- thermal atomic layer deposition of Ni on Ni(111) using Ni(iPr-dad)2 followed by H2O2, doses: 10 Pa for 2 s then 100 Pa for 10 s, with 5 s purges, iPr-dad: 1,4-diisopropyl-1,4-diazabutadiene: a mean-field microkinetic model on optB88-vdW//rev-vdW-DF2 (worse than guessing on published processes) (remark: this model missed its lab check; the model has no sink for the precursor's carbon, so any that stays limits growth; self-limited growth) net Ni growth per cycle at 300 °C 1.2 atoms/nm², net Ni growth per cycle at 400 °C 1.6 atoms/nm²